Computed values

K2Co3(SO4)3(OH)2·2H2O (space group Cmc21); DFT-HSE06; calculated band gap: 4.79 eV